First-principles data

[r2SCAN meta-GGA] Co at the coincidence interface of Cu(111) with N-terminated wurtzite AlN(000-1), most stable site, one solute atom per 0.72 nm², matched at 13:9 surface cells, rotated by 13.9°, AlN strained by -2.2% and -2.2% (remark: an idealized interface, with no sites tried inside the AlN): minimum Co-N distance from the solute = 2.31 angstrom, minimum Co-Cu distance from the solute = 2.46 angstrom, minimum Co-Al distance from the solute = 2.80 angstrom, net atomic charge of the Co solute (Bader) = 0.57 e, Hirshfeld magnetic moment of the Co solute = 2.00 Bohr magnetons, atomic volume of the Co solute (Voronoi) = 12.9 Å3
[r2SCAN+rVV10] isolated slab with 6 metal-atom layers built from bulk ferroelectric Pca21 Hf0.5Zr0.5O2 in the (001) orientation, polar axis c, Hf and Zr in alternate planes, 1×2 cell, with 2 × (OH⁻ added on the positive face and H⁺ added on the negative face), doped with 1 Si for Hf per 53 Å² cell, dopants in the outermost cation layer at the polarization's negative face (remark: not checked against measurements; includes a lasting rearrangement of the host): average effective coordination number of Si = 4.0, average length of the bonds formed by silicon = 1.635 angstrom, average net Bader charge per Si atom = 3.22 e, average bond vector change in regions remote from the dopants = 0.01 angstrom
[r2SCAN meta-GGA] interstitial H at the metastable form of the coincidence interface of Si-terminated NiSi2(111) with N-terminated TiN(111), one solute atom per 0.88 nm², matched at 7:12 surface cells, rotated by 10.9°, TiN strained by -2.8% and -2.8% (remark: this method missed its lab check; an idealized interface, with no sites tried inside the TiN; the clean interface may be only metastable; the conductor would break within itself first; the fracture surfaces are metastable): Rice-Wang strengthening energy per solute atom (positive = strengthening, negative = embrittling), solute remaining on the TiN surface = -1.50 eV, segregation-induced change in W_sep per unit area (solute staying on the TiN fracture surface) = -0.27 J m⁻²
[r2SCAN+rVV10] isolated Au atom on defective free-standing ML InSe (one V_Se, upper face), where it lands from below (remark: this method missed its lab check): out-of-plane position relative to the sheet centre plane = -4.32 angstrom
[r2SCAN meta-GGA] NiSi (space group No. 62), migration of the chlorine interstitial, at rest Cl takes a site of Si and pushes that atom out, at the highest saddle for diffusion in three dimensions, Cl next to 3 Ni and 2 Si, host Si displaced off the lattice sites: lower local-mode energy ħω_⊥ of chlorine transverse to the path (frozen host) = 25 meV, vibrational quantum of Cl for the higher of two modes orthogonal to the reaction coordinate (rigid host) = 46 meV
[scalar-relativistic MP2] an isolated pair of neutral As and I atoms, lowest electronic state found, relative to the separate atoms (remark: not checked against measurements): interaction potential at an internuclear distance of 2.4 Å = -2.143 eV
[DFT-LDA] rutile TiO2 with 1 Zr for Ti in 8 formula units, (101) film clamped to the lattice of RuO2, space group P1, the ideal rutile cell's axes, single domain at 0 K and fixed strain (remark: the same calculation in r2SCAN+rVV10 missed its lab check; a very soft mode makes the permittivity uncertain normal to the film; functionals disagree on whether it's polar; for one orientation of the dopants; the cell is polar, so this may be a frozen ferroelectric's response; undoped rutile TiO2 comes out much too soft): min. principal dielectric constant (static) = 115, intermediate principal static relative permittivity = 141, largest principal component of the total (electronic + ionic) static dielectric tensor = 434
[r2SCAN on HSE06 geometries] diamond cubic Si (space group Fd-3m), interstitial Si, charge -1, spin 1/2, about C2v symmetry, nucleus: Si with 5 Si at 2.35 to 2.46 Å, 2.46 Å from the atom with the most spin, mean of 2 alike (remark: probably depends on the cell's size; sensitive to the k-mesh; the isotropic part lacks core polarization): isotropic HFCC of ²⁹Si = 22.0 MHz, axial spin-dipolar term b of the ²⁹Si A-tensor (A∥ = a_iso + 2b) = 0.92 MHz
[a collision-limit estimate on ωB97M-V//PBE0-D3(BJ)] gas-phase reaction ReBr2 → ReBr + Br (remark: not checked against measurements; a ground state's spin is unsure): log₁₀ of the upper-bound high-pressure-limit rate coefficient in s⁻¹ at 200 °C = -25.3, log₁₀ of the upper-bound high-pressure-limit rate coefficient in s⁻¹ at 300 °C = -18.0, log₁₀ of the upper-bound high-pressure-limit rate coefficient in s⁻¹ at 400 °C = -12.8
[detailed balance with unit sticking on RPBE//rev-vdW-DF2] adsorbed MoCl3 on Mo(110) (remark: the same calculation in rev-vdW-DF2 missed its lab check on binding energies; some starts fell apart, so it may be short-lived): log10 k_des(200 °C) in s⁻¹ = -15.0, log10 k_des(300 °C) in s⁻¹ = -9.2, log10 k_des(400 °C) in s⁻¹ = -5.2
[HSE06-D3(BJ)//r2SCAN+rVV10] AlN(10-10) (clean surface), etch step Br2(g) → Br (on 1 Al and 1 N) + Br (on 1 Al) (Br2 breaking its Br-Br bond), 0.93 nm² cell (remark: not checked against measurements): initial-state adsorption energy E_ad (negative for binding) = -1.59 eV, energy change on forming the product from the separated reactants = -2.85 eV
[r2SCAN+rVV10] hydroxylated monoclinic ZrO2(-111), with 4.5 bridging OH per nm², surface O atom (bonded to H and Zr, and to Si of the adsorbate; donating an H bond to Cl; 0.5 Å above the adsorbate-free surface's top heavy atom) beside reacted SiMe3Cl (split into C3H9Si (on O) and Cl (on Zr)), coverage 0.75 per nm² (remark: other products may be lower): internuclear distance of the oxygen-hydrogen bond = 1.00 angstrom, internuclear distance of the oxygen-zirconium bond = 2.27 angstrom, d(O–Si_ads) = 1.70 angstrom, H-to-acceptor separation in the H bond donated to chlorine = 1.99 angstrom
[r2SCAN on r2SCAN+rVV10 geometries] silanol-terminated SiO2 (α-cristobalite, (101) face) with 4.9 single ≡Si–OH sites per nm², Cl atom (in CHCl3MoO2; bonded to Mo; Cl-Mo 2.26 Å) of the adsorbed product of the step O-MoCl4* + HCOOH → O-MoCl3(O2CH)* + HCl (earlier: MoCl5 binds at O-H and loses Cl as HCl), coverage 0.61 per nm² (remark: the product may have lower forms): initial-state Bader charge of Cl (no core hole) = -0.43 e, Bader charge of Cl with the core hole (hole charge included) = 0.13 e, increase in the adsorbate's Bader electron population with the core hole (an overestimate of the charge transfer) = 0.18
[ωB97M(2) with measured sublimation enthalpies and rev-vdW-DF2's formation energy of the solid] the reaction NbCl5(g) + 13/4 SiH2Cl2(g) → NbSi2(s) + 5/4 SiCl4(g) + 13/2 HCl(g) (remark: the same calculation in ωB97M-V missed its lab check): change in enthalpy on reaction, ΔH, at 298 K = 1.70 eV
[LAK on r2SCAN geometries] low-density a-InGaZnO4 (ρ = 5.53 g/cm³), O atom (bonded to 1 In, 1 Ga and 2 Zn; 3.66 Å from the defect) at interstitial H (charge -1; as H on metal; nearest metals Zn at 1.8 Å, In at 1.9 Å, Zn at 2.5 Å, Ga at 2.8 Å and In at 3.1 Å) (remark: such values missed their lab check; a learned potential made the glass; usually not the lowest form at this charge): ¹⁷O NMR quadrupolar coupling parameter C_Q = 3.39 MHz
[r2SCAN+rVV10] Zn(2 ML)/Cu(111) (pseudomorphic) (remark: the added element's arrangement is assumed): d-band center of surface-layer Zn relative to the Fermi level = -7.56 eV